Simulation summary

Crystal & Space group & Case & Theory & Remark & Integrated spin density summed over all Al sites [electrons] & Integrated spin density summed over all H sites [electrons] & Integrated spin density summed over all O sites [electrons] \\
\hline
θ-alumina & C2/m & point defect H_i, net charge 0, electron spin 1/2, roughly Cs local symmetry & r2SCAN on HSE06 geometries & this charge is never the stable one & 0.07 & 0.54 & 0.40 \\